Computed values

CdP$_{2}$ (cadmium diphosphide) (I4$_{1}$22), Ge$_{P}$, site fraction 1/16 by DFT (r2SCAN) → cell parameter a 7.782 Å, c 4.496 Å, average of the 2 shortest interatomic distances from the doping site 2.359 Å, change in cell volume per atom 1.022 %
HfZrP$_{2}$ICl, freestanding sheet by DFT-PBEsol → E$_{vac}$ − E$_{VBM}$ 5.6 eV